| formula | system | method | remark | stable charge state across the GaN band gap [e] |
|---|---|---|---|---|
| gallium dangling bond back-bonded to three N atoms with an O atom added, near the interface of Si3N4 on the polar faces of GaN | Si3N4/GaN interface 1, gallium-polar (0001) orientation of the GaN, 0.6 Å into the GaN | HSE06 hybrid DFT | one site in one model; shallow levels aren't counted; a lower structure may be missing; the passivant also bonds to other atoms | -1 |